silicon, Nᵢ-N(Si) pair, charge 0, C2 symmetry, local vibrational mode: the 2nd highest of 4, shared by the defect's N and N / HSE06 at r²SCAN's lattice / harmonic wavenumber (64-site cell, one k-point) 788 cm-1
monoclinic hafnium oxide, N(O)-In(Hf) pair, charge +4, at a 3-fold site of O, C1 symmetry, local vibrational mode: the highest of 3, mainly a stretch of O-N / PBEsol at r²SCAN's lattice (remark: its lab check passed, but had no case like this; the structure may be metastable in r2SCAN) / harmonic wavenumber 1316 cm-1
amorphous SiO₂ with a surface OH density of 4.1 nm⁻², band of the Si-H stretch of SiH bonded to two Cl and O (one mode per cell) at the reacting site after the step O-H* + SiHCl3 → O-SiHCl2* + HCl, simulation cell of 1.5 nm² / PBEsol (remark: such values missed their lab check in r2SCAN+rVV10; one small patch, and a learned potential made the glass; the product may have lower forms) / harmonic wavenumber 2247 cm-1
alpha-alumina, Hᵢ-Zr(Al) pair, charge 0, C3 symmetry, local vibrational mode: the highest of 2, mainly a stretch of Zr-H / r2SCAN / harmonic wavenumber 2308 cm-1 / harmonic wavenumber (D in place of the defect's H) 1644 cm-1
β-Si3N4(0001) with 6.0 NH2 and 6.0 NH per nm², loss peak (mostly the antisymmetric N-H stretch of weakly hydrogen-bonded NH2 bonded to Si) in the infrared difference spectrum (after less before, reacting groups only, field normal to the surface, 20 cm-1 line width) of the step N-H* + SiMe3Cl → N-SiMe3* + HCl, 1.5 nm² cell / r²SCAN+rVV10 (remark: such values missed their lab check in r2SCAN+rVV10; the product may have lower forms) / harmonic wavenumber 3598 cm-1